{"formula": "Zn2TiTe4", "sg": "I-42m", "xc": "LDA", "calculated E_g [eV]": 0.3}
{"formula": "C10H12As2", "sg": "P-1", "xc": "HSE06+D3(BJ)", "calculated E_g [eV]": 3.6}
{"formula": "ordered Cd0.5Zn0.5PbO2", "sg": "Imm2", "case": "at 2.5 GPa", "xc": "HSEsol", "calculated E_g [eV]": 2.3}
{"formula": "CsLaCdTe3", "sg": "Cmcm", "xc": "r2SCAN", "calculated E_g [eV]": 2.1}
{"formula": "NaSnCl3", "sg": "Pm", "xc": "HSE06", "calculated E_g [eV]": 3.9}
{"formula": "Ba5SnS6", "sg": "C2/m", "case": "+3% biaxial strain in the (100) plane", "xc": "PBEsol", "calculated E_g [eV]": 1.8}
{"formula": "Te2PtS6", "sg": "C2/m", "case": "+1.5% uniaxial strain along [010], other dimensions held", "xc": "HSE06+D3", "calculated E_g [eV]": 1.4}
{"formula": "Ga4Se3S", "sg": "P63mc", "case": "at 4.5 GPa", "xc": "HSE06+D3", "calculated E_g [eV]": 1.6}
{"formula": "SrAu2Ga2", "sg": "P4/nmm", "xc": "r²SCAN+SOC", "calculated E_g [eV]": 0.0}
{"formula": "Cs2FeSe2O6", "sg": "R-3m", "xc": "PBEsol", "calculated E_g [eV]": 0.1}
{"formula": "HfPt2Se6", "sg": "C2/m", "xc": "PBE0", "calculated E_g [eV]": 1.7}
{"formula": "BeCd5Te6", "sg": "P3m1", "xc": "PBE0-1/3", "calculated E_g [eV]": 2.9}
{"formula": "C24F16N2", "sg": "P21/c", "xc": "HSE06+D3(BJ)", "calculated E_g [eV]": 2.5}
{"formula": "ordered Ba0.5Sr0.5PtPb3", "sg": "Amm2", "xc": "r²SCAN+SOC", "calculated E_g [eV]": 0.0}
{"formula": "WCo7", "sg": "Fm-3m", "case": "+2% biaxial strain in the (001) plane", "xc": "LDA", "calculated E_g [eV]": 0.0}
{"formula": "NbWRu2Rh2", "sg": "Imm2", "xc": "HSEsol", "calculated E_g [eV]": 0.0}